formula, case, functional, remark, result
amorphous Ga-Zn-O with Ga:Zn = 1:5, "Zn atom (with a share of the trapped electrons; neighbours O at 1.92, 1.97 and 2.11 Å; nearest metal Zn at 2.38 Å; 1.75 Å from the defect) at an O vacancy (charge 0; the missing O was bonded to 4 Zn; nearest metals Zn at 1.6 Å, Zn at 1.7 Å, Zn at 1.9 Å, Zn at 2.4 Å and Zn at 3.1 Å)", LAK on r2SCAN geometries, such values missed their lab check; a learned potential made the glass, C_Q (e²qQ/h) of ⁶⁷Zn 20.9 MHz; asymmetry parameter of the nuclear quadrupole interaction 0.21
amorphous In-Zn-O with In:Zn = 1:5, "Zn atom (bonded to 3 O at 1.89 to 1.92 Å), defect-free quenched configuration #3", r2SCAN with semicore states, such values missed their lab check; a learned potential made the glass, C_Q (e²qQ/h) of ⁶⁷Zn 55.2 MHz
amorphous Ga-Zn-O with Ga:Zn = 1:2, "Zn atom (with a share of the trapped electrons; neighbours O at 1.94, 2.04 and 2.19 Å; nearest metal Ga at 2.47 Å; 3.65 Å from the defect) at interstitial H (charge -1; as a hydroxyl; nearest metals Zn at 2.5 Å, Ga at 2.5 Å, Zn at 2.6 Å, Zn at 2.7 Å and Zn at 3.0 Å)", HSE06 on r2SCAN geometries, "such values missed their lab check; a learned potential made the glass; metals trap two of the electrons, and in HSE06 such forms are almost never as stable as charge +1; includes a lasting rearrangement of the glass", C_Q (e²qQ/h) of ⁶⁷Zn -26.6 MHz; asymmetry parameter of the nuclear quadrupole interaction 0.56
amorphous Ga-Zn-O with Ga:Zn = 5:1, "Zn atom (bonded to 4 O; 3.08 Å from the defect) at interstitial H (charge -1; as a hydroxyl; nearest metals Ga at 2.3 Å, Ga at 2.4 Å, Ga at 2.6 Å, Ga at 2.7 Å and Zn at 3.1 Å)", HSE06 on r2SCAN geometries, such values missed their lab check; a learned potential made the glass; metals trap two of the electrons, C_Q (e²qQ/h) of ⁶⁷Zn -20.6 MHz
amorphous In-Zn-O with In:Zn = 5:1, "Zn atom (bonded to 4 O; 3.61 Å from the defect) at interstitial H (charge -1; as H on metal; nearest metals In at 1.9 Å, In at 1.9 Å, In at 3.2 Å, In at 3.2 Å and In at 3.5 Å)", r²SCAN, "such values missed their lab check; a learned potential made the glass; usually not the lowest form at this charge; includes a lasting rearrangement of the glass; the sign means little, as η is near 1", C_Q (e²qQ/h) of ⁶⁷Zn -16.7 MHz; asymmetry parameter of the nuclear quadrupole interaction 0.92
a-In–Ga–Zn–O with cation ratio In:Ga:Zn = 3:1:1, "Zn atom (bonded to 4 O; 3.75 Å from the defect) at interstitial H (charge -1; as H on metal; nearest metals In at 1.8 Å, In at 2.0 Å, Ga at 3.2 Å, Zn at 3.3 Å and Ga at 3.5 Å)", LAK on r2SCAN geometries, such values missed their lab check; a learned potential made the glass; usually not the lowest form at this charge, C_Q (e²qQ/h) of ⁶⁷Zn 29.9 MHz
a-In–Ga–Zn–O with cation ratio In:Ga:Zn = 1:3:6, "Zn atom (bonded to 4 O at 1.90 to 2.02 Å), defect-free quenched configuration #8", r2SCAN with semicore states, such values missed their lab check; a learned potential made the glass, C_Q (e²qQ/h) of ⁶⁷Zn 15.4 MHz
amorphous Ga-Zn-O with Ga:Zn = 2:1, "Zn atom (bonded to 4 O; 3.78 Å from the defect) at an O vacancy (charge 0; the missing O was bonded to 3 Ga; nearest metals Ga at 1.5 Å, Ga at 1.9 Å, Ga at 2.2 Å, Ga at 3.1 Å and Zn at 3.4 Å)", r²SCAN, such values missed their lab check; a learned potential made the glass; includes a lasting rearrangement of the glass, C_Q (e²qQ/h) of ⁶⁷Zn 28.7 MHz; asymmetry parameter of the nuclear quadrupole interaction 0.74
amorphous In-Zn oxide (In:Zn = 1:1), "Zn atom (bonded to 4 O; 3.48 Å from the defect) at an O vacancy with one H 2.2 Å away (charge -1; as H on metal; the missing O was bonded to 2 In and 1 Zn; the metals nearest to the vacant site are In at 1.6 Å, In at 1.8 Å, Zn at 2.3 Å, In at 3.2 Å and In at 3.3 Å)", LAK on r2SCAN geometries, "such values missed their lab check; a learned potential made the glass; the structure isn't a minimum in HSE06; it may ionize in a larger cell; metals trap two of the electrons, and in HSE06 such forms are almost never as stable as charge +1", C_Q (e²qQ/h) of ⁶⁷Zn -23.2 MHz
amorphous Ga-Zn-O with Ga:Zn = 1:1, "Zn atom (with a share of the trapped electrons; neighbours O at 1.85 and 2.19 Å; nearest metal Ga at 2.41 Å; 3.82 Å from the defect) at interstitial H (charge -1; as a hydroxyl; nearest metals Zn at 2.4 Å, Ga at 2.5 Å, Ga at 2.6 Å, Zn at 2.7 Å and Ga at 3.0 Å)", HSE06 on r2SCAN geometries, such values missed their lab check; a learned potential made the glass; metals trap two of the electrons; includes a lasting rearrangement of the glass, C_Q (e²qQ/h) of ⁶⁷Zn -46.9 MHz; asymmetry parameter of the nuclear quadrupole interaction 0.77
amorphous In-Zn oxide (In:Zn = 1:2), "Zn atom (bonded to 5 O; to 6 O without the defect; 2.36 Å from the defect) at an O vacancy holding one H (charge +1; as H on metal; the missing O was bonded to 4 Zn; nearest metals Zn at 1.8 Å, Zn at 1.8 Å, Zn at 2.0 Å, Zn at 2.4 Å and Zn at 3.1 Å)", r²SCAN, such values missed their lab check; a learned potential made the glass, C_Q (e²qQ/h) of ⁶⁷Zn -23.7 MHz; asymmetry parameter of the nuclear quadrupole interaction 0.69
amorphous In-Zn oxide (In:Zn = 1:3), "Zn atom (bonded to 4 O; 2.89 Å from the defect) at an O vacancy holding two H (charge +2; as one H on metal and a hydroxyl; the missing O was bonded to 4 Zn; nearest metals Zn at 1.9 Å, Zn at 1.9 Å, Zn at 2.1 Å, Zn at 3.2 Å and Zn at 3.4 Å)", LAK on r2SCAN geometries, such values missed their lab check; a learned potential made the glass, C_Q (e²qQ/h) of ⁶⁷Zn 16.0 MHz
a-In–Ga–Zn–O with cation ratio In:Ga:Zn = 2:1:3, "Zn atom (bonded to 4 O; to 5 O without the defect; 2.75 Å from the defect) at interstitial H (charge -1; as H on metal; nearest metals Zn at 1.6 Å, Zn at 1.7 Å, Zn at 2.8 Å, Zn at 2.8 Å and Ga at 3.0 Å)", r²SCAN, such values missed their lab check; a learned potential made the glass; usually not the lowest form at this charge, C_Q (e²qQ/h) of ⁶⁷Zn -19.0 MHz; asymmetry parameter of the nuclear quadrupole interaction 0.30
a-InGaZnO4 at a low density of 5.24 g/cm³, "Zn atom (bonded to 4 O; 3.84 Å from the defect) at an O vacancy (charge +2; the missing O was bonded to 1 In, 1 Ga and 1 Zn; nearest metals Ga at 2.4 Å, In at 2.5 Å, Zn at 2.6 Å, Ga at 2.8 Å and Zn at 3.3 Å)", r²SCAN, such values missed their lab check; a learned potential made the glass, C_Q (e²qQ/h) of ⁶⁷Zn -25.3 MHz; asymmetry parameter of the nuclear quadrupole interaction 0.17
amorphous In-Zn-O with In:Zn = 2:1, "Zn atom (bonded to 5 O at 1.97 to 2.19 Å), defect-free quenched configuration #5", LAK on r2SCAN geometries, "such values missed their lab check; a learned potential made the glass; the sign means little, as η is near 1", C_Q (e²qQ/h) of ⁶⁷Zn -14.8 MHz
a-In–Ga–Zn–O with cation ratio In:Ga:Zn = 2:1:2, "Zn atom (bonded to 3 O; to 4 O without the defect; 1.54 Å from the defect) at an O vacancy with one H 2.2 Å away (charge -1; as H on metal; the missing O was bonded to 1 In and 3 Zn; the metals nearest to the vacant site are Zn at 1.5 Å, In at 1.9 Å, Zn at 2.4 Å, Zn at 2.5 Å and Zn at 3.7 Å)", HSE06 on r2SCAN geometries, "such values missed their lab check; a learned potential made the glass; metals trap two of the electrons, and in HSE06 such forms are almost never as stable as charge +1", C_Q (e²qQ/h) of ⁶⁷Zn 12.6 MHz